First-principles data

Crystal; Space group; System; Method; Remark; Result
SrCaNBr; P6_3mc; on the lattice of SrCaNI; r²SCAN; without LO-TO splitting; highest phonon wavenumber at q = 0 (without LO–TO splitting) 434 cm^-1
Cu2Rh3Al5; P4/mmm; -; MACE-MPA-0 (machine-learned potential); -; softest optical mode frequency at q = 0 (negative if unstable) 69.98 cm^-1
Cs2HgBr; Cmcm; -; LDA; doubtful; electronic DOS in a window of about ±0.2 eV centered on the Fermi energy 0.399 states/eV per atom
LaYCo; Immm; -0.8% uniaxial strain along [100]; optB88-vdW; -; electronic DOS in a window of about ±0.2 eV centered on the Fermi energy 0.929 states/eV per atom
CaPtGa6; P4/mmm; -; MS1; -; electronic DOS in a window of about ±0.2 eV centered on the Fermi energy 0.289 states/eV per atom
Mo3Cu; Pm-3n; on the lattice of Mo3Al; PBEsol; -; electron-phonon resistivity at 300 K 38 uOhm cm
half-Heusler MgAuSn; -; -; MS2; -; "electronic DOS in a window of about ±0.2 eV centered on the Fermi energy 0.340 states/eV per atom; mean magnitude of the group velocity on the Fermi surface 10.23 10⁵ m/s"
PtAg; P-6m2; -; LDA; -; enthalpy of formation 0.0 eV atom⁻¹